RPA@r2SCAN predicts that GaHRbSb (P3m1) has a ΔE$_f$ of -0.39 eV/atom.
r2SCAN predicts that AlScSn (Cmcm) has a ΔE$_f$ of -0.44 eV/atom.
RPA@r2SCAN predicts that As$_2$BIn$_2$N (P3m1) has a ΔE$_f$ of 0.04 eV/atom.
SevenNet-0 (machine-learned potential) gives Sr3MgO (Pm-3m) a ΔE$_f$ of -1.13 eV/atom.
PET-OMat-S (machine-learned potential) predicts that TiV (P21/m) has a ΔE$_f$ of 0.06 eV/atom.
PET-OMat-S (machine-learned potential) gives AsMgSbSn (R3m) a ΔE$_f$ of -0.22 eV/atom.
PBEsol predicts that BaF$_4$Sn (P4/mmm) has a ΔE$_f$ of -3.06 eV/atom.
optB88-vdW gives Cd$_3$SSe$_3$TeZn$_2$ (Cm) (remark: doubtful: it includes the strain energy of another functional's geometry) a ΔE$_f$ of -0.61 eV/atom.
OFR2 gives La$_2$O$_2$Sb (I4/mmm) a ΔE$_f$ of -2.85 eV/atom.
r2SCAN gives Co$_2$GeNi$_2$Si (P4mm) a ΔE$_f$ of -0.17 eV/atom.
SevenNet-l3i5+D3(BJ) (machine-learned potential) gives AlNbO$_4$ (P2/c) a ΔE$_f$ of -2.78 eV/atom.
MS-B86bl gives AlGaN$_5$Sc$_3$ (I4mm) a ΔE$_f$ of -1.22 eV/atom.
LDA gives O$_2$S (Ama2) (remark: doubtful: it includes the strain energy of another functional's geometry) a ΔE$_f$ of -1.20 eV/atom.
When BaF2 (Fm-3m) is measured, the formation enthalpy is -287.9 kcal/mol, or -4.162 eV/atom (298 K). BLYP predicts that frankdicksonite (BaF$_2$) (initial structure: C2/m) has a ΔE$_f$ of -4.06 eV/atom.
vdW-DF predicts that Ca2MgNP (P4/mmm) has a ΔE$_f$ of -1.16 eV/atom.
SevenNet-l3i5 (machine-learned potential) gives SSc$_2$ (P-3m1) a ΔE$_f$ of -1.21 eV/atom.
PBEsol gives F$_7$KY$_2$ (Cmmm) a ΔE$_f$ of -3.89 eV/atom.
RPA@r2SCAN gives AgNiP (P-6m2) (remark: doubtful: it includes the strain energy of another functional's geometry) a ΔE$_f$ of 0.04 eV/atom.
r2SCAN+D3(BJ) gives SSb$_3$ScTe$_5$ (Pm) a ΔE$_f$ of -0.52 eV/atom.
OFR2 gives Hf3MoN4 (Pmm2) (remark: doubtful: it includes the strain energy of another functional's geometry) a ΔE$_f$ of -1.57 eV/atom.
HSE06 predicts that TiRhCuAl (F-43m) has a ΔE$_f$ of -0.73 eV/atom.
LDA gives N$_4$NbVZr$_2$ (P3m1) a ΔE$_f$ of -1.69 eV/atom.
AM05 gives Co$_3$Mo$_2$Ni (P-6m2) (remark: doubtful: it includes the strain energy of another functional's geometry) a ΔE$_f$ of 0.21 eV/atom.
RPA@r2SCAN predicts that Cl$_4$InK (I-4) has a ΔE$_f$ of -1.61 eV/atom.
r2SCAN predicts that As$_2$Fr$_2$Ga$_2$O (C2/m) has a ΔE$_f$ of -0.94 eV/atom.
r2SCAN gives Cd$_2$Cs$_2$Li$_2$Se$_3$Te (C2) a ΔE$_f$ of -1.20 eV/atom.
r2SCAN+D3(BJ) predicts that Cl$_6$Cs$_2$InK (R-3) (remark: doubtful: it includes the strain energy of another functional's geometry) has a ΔE$_f$ of -2.06 eV/atom.
LDA predicts that InO$_2$Y (P6$_3$/mmc) has a ΔE$_f$ of -1.87 eV/atom.
MACE-MPA-0 (machine-learned potential) predicts that GeLaNPd (P4/nmm) has a ΔE$_f$ of -0.96 eV/atom.
PET-OMAD-S (machine-learned potential) predicts that AgCaGe$_2$Pt (I-4m2) has a ΔE$_f$ of -0.53 eV/atom.
LDA gives Li$_2$SbTl (Fm-3m) a ΔE$_f$ of -0.47 eV/atom.
PET-OMat-S (machine-learned potential) gives RuTaV$_2$ (F-43m) a ΔE$_f$ of -0.24 eV/atom.